DFT results

## substrate-free 1L 2H-MoTe2 with one Ga adatom
HSE06 results
remark: such sites, shapes and spins missed their lab check
net spin moment (charge +1): 0.0 μB
distance from the Ga atom to its nearest neighbour, Te (charge +1): 2.99 Å
height of the Ga atom above the sheet's outer atomic plane (charge +1): 2.14 Å
Bader charge of the Ga atom (charge +1): 0.56 e
distance from the Ga atom to its nearest neighbour, Te (charge 0): 2.93 Å
height of the Ga atom above the sheet's outer atomic plane (charge 0): 2.07 Å